Computed values

compound; case; theory; remark; log10 of the prefactor of the reaction from the adsorbed state in s⁻¹ (250 °C); log10 of the rate constant of the reaction from the adsorbed state in s⁻¹ (250 °C)
methylated a-SiO2 representing SiOCH, with surface densities of 2.8 nm⁻² for Si-CH3 and 1.4 nm⁻² for OH; "reaction C-H* + RuO4 → C-(RuO4·H)* at a full inhibitor layer of octylphosphonic acid (bound by OctPO3H2 + OH* → PC8H18O3* + H2O; 0.7 per nm²), supercell area 1.45 nm², p_gas = 10 Pa"; transition-state theory on r²SCAN+rVV10; "not checked against measurements; an unconfirmed saddle; one patch of a glass that a learned potential made; the slab may have a lower form; with estimated vibrations"; 11.5; 0.6
bare Ru(0001); reaction Mo(cht)(CO)3 → Mo(cht)(CO)2* + CO* (Mo(cht)(CO)3 = tricarbonyl(cycloheptatriene)molybdenum), 1.01 nm² cell, gas at 10 Pa; transition-state theory on r²SCAN+rVV10; "this method missed its lab check on sticking probabilities; a higher saddle may lie on the way; a lower path may exist; the adsorbed molecule has a nearly broken bond"; 12.8; 6.5